Simulation summary

tetragonal iridium(IV) oxide (P4_2/mnm, No. 136), interstitial I (I_i), most stable site, I next to 3 O and 1 Ir, host Ir displaced off the lattice sites, I taken from HI with release of H2 by DFT (r2SCAN) (remark: not checked against measurements; the small cell strains the interstitial, raising its energy) -> solution energy E_sol excluding zero-point energy 8.70 eV, solution energy E_sol including zero-point energy 8.73 eV
InGaZnO4 in the amorphous state, In atom (bonded to 4 O and 1 H; to 6 O without the defect; 1.91 Å from the defect) at an O vacancy with one H 4.0 Å away (charge -1; as H on metal; the missing O was bonded to 1 In, 1 Ga and 1 Zn; the metals nearest to the vacant site are Ga at 1.4 Å, In at 1.7 Å, Zn at 2.2 Å, Zn at 3.3 Å and In at 3.5 Å) by HSE06 on r2SCAN geometries (remark: such values missed their lab check, which had only other elements; a learned potential made the glass; metals trap two of the electrons, and in HSE06 such forms are almost never as stable as charge +1) -> indium-115 quadrupolar coupling C_Q 126 MHz